Simulation summary

| formula | symmetry | case | method | calculated band gap [eV] |
|---|---|---|---|---|
| CaAg3Ga3 | P21/m, monoclinic | (010) surface plane, 6.5 Å slab | HSE | 0.0 |
| Mn3Pt2Ni5 | Pmmm | (110) surface, 4.2 Å film | r²SCAN | 0.0 |
| InGa5Te3Se3 | Cm | - | vdW-DF-cx | 1.0 |
| YRhPdZn | F-43m, cubic | (110) surface plane, 11.4 Å slab | HSE | 0.0 |
| Ag2Cu7 | P-31m, trigonal | (11-20) surface plane, 6.8 Å slab | HSE | 0.0 |
| RhSb3Se4S4 | C2/m, monoclinic | - | LDA | 0.0 |
| BaCa2Br6 | P-31m, trigonal | (11-20) surface plane, 11.0 Å slab | HSE | 5.5 |
| Nb2CSi | P63/mmc, hexagonal | (11-20) surface plane, 8.0 Å slab | GGA-PBEsol | 0.0 |
| Y4AlSe2 | Cmcm, orthorhombic | (010) surface plane, 13.2 Å slab | HISS | 0.0 |
| HfPt8 | I4/mmm | - | vdW-DF2 | 0.0 |
| SrCaTi2O6 | I-42m, tetragonal | - | HSE | 3.7 |
| TeSe2 | C2, monoclinic | - | HISS | 1.8 |
| Nb4W3Mo2 | P-3m1, trigonal | (10-10) surface plane, 15.6 Å slab | HSE12s | 0.0 |
| Ca5Bi2O2 | P4/mmm, tetragonal | - | HSE | 1.4 |
| Zn3SeTe2 | Cc, monoclinic | (010) surface plane, 12.6 Å slab | HISS+SOC | 2.6 |
| Ru4Ni3 | C2/m, monoclinic | - | r²SCAN+rVV10 | 0.0 |